DFT-HSE06 predicts that cesium hexafluorotitanate(IV) in P-3m1 has a calculated minimum direct energy gap of 7.21 eV and a calculated band gap including spin-orbit coupling of 7.18 eV.
DFT-HSE06 predicts that Sr3Fe2HfO9 in P-3m1 has a calculated E_g (one spin channel) of 2.55 eV.
DFT-r2SCAN predicts that Hf5Ru6Sb in Immm has a L* of 75, a color coordinate a* of 0.00, a b* (CIELAB color) of 1 and a CIELAB chroma C* of 1.
r²SCAN+rVV10 predicts that GaHg2CuTe4 in I-4 has a second-order elastic constant C11 of 66.1 GPa, a second-order elastic constant C12 of 42.2 GPa, a second-order elastic constant C13 of 42.0 GPa, a second-order elastic constant C33 of 63.1 GPa, a second-order elastic constant C44 of 26.8 GPa and a second-order elastic constant C66 of 27.2 GPa.
DFT-r2SCAN gives Sn3Ag2Sr2 in C2/m a real part of the relative permittivity at 633 nm of -5.8 and an absorptive part ε_2 of the complex permittivity for 633 nm light of 17.
DFT-r2SCAN predicts that AgAuSn in R-3m has a N(E_F) of 0.28 per eV per atom.
r²SCAN+rVV10 gives ordered HfI1.5Br1.5 in P-62m an average Bader charge of Hf of 1.76 e, an average Bader charge of I of -0.53 e and an average Bader charge of Br of -0.65 e.
DFT-r2SCAN predicts that Ga2Ca2Ge in C2/m has a ΔE_f of -0.54 eV/atom.
r²SCAN+rVV10 predicts that NbCs2Br4F2 in C2/m has a ⟨V_Bader⟩(Cs) of 37.2 Å3, a ⟨V_Bader⟩(Nb) of 12.3 Å3, a ⟨V_Bader⟩(Br) of 39.0 Å3 and a ⟨V_Bader⟩(F) of 17.7 Å3.
DFT-r2SCAN gives Rb3Ta(O2)4 in I-42m an EFG tensor eigenvalue V_zz for Ta of -27.4 ×10²¹ V/m², a tantalum electric field gradient (EFG) asymmetry parameter of 0.00, a magnitude of the Ta quadrupole coupling constant of 2097 MHz and a highest ν_NQR(Ta) of 449 MHz.
r²SCAN with spin–orbit coupling gives In2(HPO3)3 in P63/m a band gap E_g including spin-orbit coupling (r2SCAN) of 5.45 eV.
r²SCAN+rVV10 predicts that HgGa2Te2S2 in C2 has a ΔE_f of -0.49 eV/atom.
DFT-r2SCAN gives Ta2HfB4 in Immm a ΔE_f of -0.95 eV/atom.
DFT-r2SCAN gives ordered CuInTe0.5S1.5 in C2 an elastic shear modulus of 25.5 GPa, an elastic modulus of 67.8 GPa, a Poisson's ratio of 0.33, a density of 5.18 g cm⁻³, a bulk modulus of 65.8 GPa and an elastic anisotropy (universal index) of 0.93.
DFT-r2SCAN predicts that Hf2MoO12P2 in Pbcn has a magnitude of the Mo quadrupole coupling constant of 0.797 MHz, a highest ν_NQR(Mo) of 0.231 MHz, an EFG tensor eigenvalue V_zz for P of 0.47 ×10²¹ V/m² and a phosphorus electric field gradient (EFG) asymmetry parameter of 0.79.
r²SCAN+rVV10 gives Au2BaSiTe4 in I-42m an atomic volume of 30.9 Å³ per atom.
DFT-r2SCAN gives TaZrLaN3 in P21/m a number of 5d electrons per tantalum atom in filled states of 3.2, a centre of gravity of the occupied Ta 5d states with respect to the Fermi energy of -3.54 eV, a number of 2p electrons per nitrogen atom in filled states of 4.0 and a centre of gravity of the occupied N 2p states with respect to the Fermi energy of -4.34 eV.
DFT-r2SCAN predicts that Au6Pd5Mn in Cmmm has a ρλ figure of merit along the worst transport axis of 15.5 ×10⁻¹⁶ Ω m² and a transport spin polarization P_t of 19 %.
DFT-r2SCAN gives Ga2Sc6CO in P4/mmm an average Bader charge of Sc of 1.45 e, an average Bader charge of Ga of -2.34 e, an average Bader charge of C of -2.41 e and an average Bader charge of O of -1.60 e.
r²SCAN+rVV10 predicts that CeNaRbS3 in P21/m has an electron effective mass m_n* (density of states) of 34 m_e, a 300 K effective density of conduction-band states N_C of 5e+21 cm⁻³, a splitting between the lowest and second-lowest conduction bands of 0.00 eV, a valence-band hole effective mass of 4.7 m_e, a hole DOS mass m_dh of 7.3 m_e and a N_V (300 K) of 5e+20 cm⁻³.
DFT-r2SCAN gives AlInZrSc in P4mm (remark: metallic, and in good metals electrons carry most of the heat) a K/G of 1.97, a v_l of 5.15 km/s, a shear sound velocity of 2.84 km/s, a mean sound speed of 3.16 km/s, a Debye temperature of 343 K and an amorphous limit of the lattice thermal conductivity of 0.80 W/(m K).
DFT-r2SCAN gives Sc2CuSe4 in Fd-3m a Fermi-level DOS projected onto Cu 3d orbitals (per eV per Cu atom) of 0.61, a Fermi-level DOS projected onto Sc 3d orbitals (per eV per Sc atom) of 0.11 and a Fermi-level DOS projected onto Se 4p orbitals (per eV per Se atom) of 0.44.
r²SCAN+rVV10 predicts that MnAg3TlSe4 in P-43m has a nearest-neighbour Mn–Se distance of 2.45 Å, a nearest-neighbour Ag–Se distance of 2.63 Å and a nearest-neighbour Tl–Se distance of 2.96 Å.
DFT-r2SCAN gives ZnMn2C in P63/mmc a logarithmic volume derivative of the magnetic moment of 0.65 and a bulk modulus of 141 GPa.